Computed values

## a-InGaZnO₄ at a low density of 5.24 g/cm³, O atom (neighbours Zn at 1.84 Å (which has 4 O), In at 2.09 Å (5 O), In at 2.14 Å (5 O); 2.79 Å from the defect) at an O vacancy (charge +2; the missing O was bonded to 1 Ga and 3 Zn; nearest metals Zn at 1.8 Å, Ga at 2.0 Å, Zn at 2.8 Å, Zn at 2.8 Å and In at 3.5 Å)
HSE06 on r2SCAN geometries results
remark: such values missed their lab check; a learned potential made the glass; includes a lasting rearrangement of the glass
¹⁷O QCC (C_Q): -2.71 MHz
asymmetry parameter of the nuclear quadrupole interaction: 0.61